{"formula": "Ce1 K2 Mn1 O4", "sg": "P2/c, no. 13", "xc": "r²SCAN+U", "density [g/cm³]": 4.53, "energy above competing phases [meV/atom]": 40}
{"formula": "C3 V4", "sg": "Cmmm, no. 65", "case": "F at an interstitial site (F_i)", "xc": "r2SCAN", "binding energy of one added F atom [eV]": 2.19, "volume that one added F atom takes up [Å³]": 6.9, "change of the cell's net moment with one F atom added [μB]": 0.00}
{"formula": "B1 N3 Zr4", "sg": "Pm-3m, no. 221", "xc": "r²SCAN+rVV10", "shear modulus [GPa]": 162, "Young's modulus [GPa]": 397}
{"formula": "S1 Sb1 Sc3", "sg": "Pnma, no. 62", "case": "(015) slab", "xc": "r²SCAN+rVV10", "surface energy [J/m²]": 1.33}
{"formula": "Li2 N1 Ni2", "sg": "P4/mmm, no. 123", "xc": "r2SCAN", "shear modulus [GPa]": 58, "Young's modulus [GPa]": 148}
{"formula": "Bi3 Ge6 O18 Pd1", "sg": "P1, no. 1", "xc": "r2SCAN", "density [g/cm³]": 5.82, "energy above competing phases [meV/atom]": 101, "cohesive energy [eV/atom]": 4.54}
{"formula": "Th2CoC", "sg": "Cmcm", "xc": "r2SCAN", "magnetic moment [μB per atom]": 0.00}
{"formula": "Ca1 Hf4 O12 Sr3", "sg": "Pm, no. 6", "xc": "r2SCAN", "electronic permittivity by r2SCAN": 4.08}
{"formula": "Te3 Th1", "sg": "Cmcm, no. 63", "xc": "r²SCAN+rVV10", "bulk modulus [GPa]": 42}
{"formula": "CuAu-I GaAlAs2", "xc": "r²SCANh", "theoretical band gap [eV]": 1.96}
{"formula": "Al2 Co3 Sc1", "sg": "P-3m1, no. 164", "xc": "r2SCAN", "formation energy [eV per atom]": -0.44}
{"formula": "Ge1 Pt1 Sc2", "sg": "P21/m, no. 11", "xc": "r2SCAN", "volume [Å³ per atom]": 19.1}
{"formula": "Al10 O16 Zn1", "sg": "R3m, no. 160", "xc": "r2SCAN", "bulk modulus [GPa]": 214}
{"formula": "Bi4 Pb1 S7", "sg": "Cm, no. 8", "xc": "r²SCAN+rVV10", "magnetic moment [μB per atom]": 0.00}
{"formula": "ilmenite-type MgSnO3", "sg": "R-3", "case": "Sc on Sn's site", "xc": "r²SCAN, against HSE06's band edges", "defect's acceptor level, above the valence-band top [eV]": 1.42, "defect's deepest level, from the nearer band edge [eV]": 1.42}
{"formula": "Na3 O6 Sb1 Sr2", "sg": "C2/m, no. 12", "case": "start: r²SCAN", "xc": "GW (G₀W₀@r²SCAN)", "theoretical band gap [eV]": 4.92}